Computed values

Within PBEsol, Zr4CdAg [P4/mmm] is found to have a resistivity times mean free path, ρλ (in the basal plane) of 12.47 10⁻¹⁶ Ω m², a resistivity times mean free path, ρλ (along c) of 19.50 10⁻¹⁶ Ω m², a Poisson's ratio (Hill average) of 0.352, a longitudinal speed of sound in a polycrystal of 4.210 km/s, a transverse speed of sound in a polycrystal of 2.009 km/s and an elastic Debye temperature of 244.3 K.
Within r2SCAN+rVV10, HfTiNS [R3m] is found to have a resistivity times mean free path, ρλ (in the basal plane) of 9.894 10⁻¹⁶ Ω m² and a resistivity times mean free path, ρλ (along c) of 8.276 10⁻¹⁶ Ω m².
3C-Ag (+3% (111) biaxial strain, out-of-plane dimension fixed) was studied in PBEsol, where its resistivity times mean free path, ρλ (in the basal plane) equals 8.729 10⁻¹⁶ Ω m², its resistivity times mean free path, ρλ (along c) equals 8.493 10⁻¹⁶ Ω m², its energy relative to the unstrained cell equals 22.35 meV/atom and its mean in-plane stress, positive in tension equals 6.617 GPa.
Ni2Al [I4/mmm] was studied in r²SCAN, where its resistivity times mean free path, ρλ (in the basal plane) equals 6.785 10⁻¹⁶ Ω m² and its resistivity times mean free path, ρλ (along c) equals 7.540 10⁻¹⁶ Ω m².
Within PBEsol, NiAl2 [P-3m1] is found to have a resistivity times mean free path, ρλ (in the basal plane) of 9.863 10⁻¹⁶ Ω m² and a resistivity times mean free path, ρλ (along c) of 9.072 10⁻¹⁶ Ω m².
Within PBEsol, HfMoN [P4/nmm] is found to have a resistivity times mean free path, ρλ (in the basal plane) of 11.65 10⁻¹⁶ Ω m², a resistivity times mean free path, ρλ (along c) of 12.21 10⁻¹⁶ Ω m², a Poisson's ratio (Hill average) of 0.264, a longitudinal speed of sound in a polycrystal of 6.203 km/s, a transverse speed of sound in a polycrystal of 3.514 km/s and an elastic Debye temperature of 496.0 K.
HfTiNbC3 [I4mm] was studied in PBEsol, where its resistivity times mean free path, ρλ (in the basal plane) equals 13.16 10⁻¹⁶ Ω m², its resistivity times mean free path, ρλ (along c) equals 11.88 10⁻¹⁶ Ω m², its Poisson's ratio (Hill average) equals 0.201, its longitudinal speed of sound in a polycrystal equals 7.869 km/s, its transverse speed of sound in a polycrystal equals 4.812 km/s and its elastic Debye temperature equals 709.4 K.
Within r²SCAN, BaGaSi [P-6m2] is found to have a resistivity times mean free path, ρλ (in the basal plane) of 17.95 10⁻¹⁶ Ω m² and a resistivity times mean free path, ρλ (along c) of 51.78 10⁻¹⁶ Ω m².
Within r²SCAN, hcp Ti is found to have a resistivity times mean free path, ρλ (in the basal plane) of 13.04 10⁻¹⁶ Ω m² and a resistivity times mean free path, ρλ (along c) of 10.59 10⁻¹⁶ Ω m².
InAuNiSn [P3m1] was studied in r²SCAN, where its resistivity times mean free path, ρλ (in the basal plane) equals 7.743 10⁻¹⁶ Ω m² and its resistivity times mean free path, ρλ (along c) equals 15.24 10⁻¹⁶ Ω m².
Within PBEsol, Ta2InAl [I-4m2] (in the Zr2InAl lattice) is found to have a resistivity times mean free path, ρλ (in the basal plane) of 18.62 10⁻¹⁶ Ω m² and a resistivity times mean free path, ρλ (along c) of 7.945 10⁻¹⁶ Ω m².
Within r²SCAN, YZrP2 [P4/mmm] is found to have a resistivity times mean free path, ρλ (in the basal plane) of 15.53 10⁻¹⁶ Ω m² and a resistivity times mean free path, ρλ (along c) of 13.97 10⁻¹⁶ Ω m².
Within r²SCAN, V2Sn [I4/mmm] is found to have a resistivity times mean free path, ρλ (in the basal plane) of 13.19 10⁻¹⁶ Ω m² and a resistivity times mean free path, ρλ (along c) of 12.83 10⁻¹⁶ Ω m².
Within PBEsol, Ti2NbMg [P4/mmm] (in the Ti2NbIn lattice) is found to have a resistivity times mean free path, ρλ (in the basal plane) of 9.359 10⁻¹⁶ Ω m² and a resistivity times mean free path, ρλ (along c) of 10.96 10⁻¹⁶ Ω m².
Within PBEsol, LaRuSn [P4/nmm] is found to have a resistivity times mean free path, ρλ (in the basal plane) of 16.50 10⁻¹⁶ Ω m², a resistivity times mean free path, ρλ (along c) of 16.11 10⁻¹⁶ Ω m² and a Poisson's ratio (Hill average) of 0.336.
Within r²SCAN, Hf2InC [R-3m] is found to have a resistivity times mean free path, ρλ (in the basal plane) of 14.79 10⁻¹⁶ Ω m², a resistivity times mean free path, ρλ (along c) of 70.23 10⁻¹⁶ Ω m² and an energy relative to the P63/mmc structure of 26.03 meV/atom.